HfGeO4 (I41/a) was studied in vdW-DF3-opt2, where its polycrystalline shear modulus G equals 98.4 GPa, its effective isotropic Young modulus Y equals 258 GPa, its effective isotropic Poisson ratio equals 0.312, its C11 equals 422 GPa, its C12 equals 174 GPa and its C13 equals 139 GPa.